First-principles data

## PdNi$_3$GeSi$_3$ in R3, No. 146
DFT (PBEsol) results
density of states within about 0.4 eV of the Fermi level: 0.402 states/eV per atom

## Nb$_3$Co$_8$Al in Pmmm, No. 47
DFT (r2SCAN) results
remark: doubtful: the average over energy may be far from the value at the Fermi level itself, and can even change the other way
density of states within about 0.4 eV of the Fermi level: 0.562 states/eV per atom

## Hf$_3$Cu in P4/mmm, No. 123, titanium substituting for hafnium (Ti$_{\mathrm{Hf}}$) (13-fold site), 1 in 24
hybrid DFT (HSE06) results
density of states within about 0.4 eV of the Fermi level: 0.679 states/eV per atom

## In$_2$GaP$_2$As in P-3m1, No. 164, tin substituting for arsenic (Sn$_{\mathrm{As}}$), 1 in 4
PBEsol+D3(BJ) results
density of states within about 0.4 eV of the Fermi level: 0.423 states/eV per atom